DFT results

According to r2SCAN, aluminum at an interstitial site (Al_i) in zinc-blende BAs (in the lowest form on its migration path) (remark: not checked against measurements) has a one third of the trace of the isotropic elastic dipole tensor, Tr(P)/3, in the +3 charge state with the Fermi energy at the valence-band edge (positive if the defect expands the lattice) of 15.1 eV.
According to PBEsol ΔSCF on r²SCAN+rVV10 geometries, a surface Si atom (bonded to 3 N, and to O of the adsorbate; 0.3 Å below the adsorbate-free surface's top heavy atom; Si-N 1.70 to 1.76 Å, Si-adsorbate O 1.77 Å) beside intact adsorbed CO2 on bare β-Si3N4(0001) (coverage 0.67 per nm²) (remark: its lab check passed, but had no case like this; the surface is metastable, as it has a lower form) has a BE(Si 2p3/2) relative to E_vac of the surface prior to adsorption (single-line experimental calibration) of 108.44 eV and a silicon 2p3/2 core-electron binding energy shift (ΔCEBE) from the same level in the substrate of 1.71 eV.
According to r2SCAN, vacancy-mediated indium diffusion in Re [#194] (on Re's site, paired with a vacancy of Re) (remark: this method missed its lab check on differences between solutes) has an Ea for diffusion, equilibrium cv of 4.72 eV and a diffusion activation energy at constant vacancy concentration of 1.47 eV.
At the r2SCAN level, an O atom (bonded to 4 In at 2.11 to 2.17 Å) in a-In–Ga–Zn–O with cation ratio In:Ga:Zn = 10:1:1 (defect-free, quenched sample 7) (remark: such values missed their lab check; a learned potential made the glass) shows a ¹⁷O C_Q of -1.19 MHz and a quadrupolar asymmetry parameter ηQ of 0.86.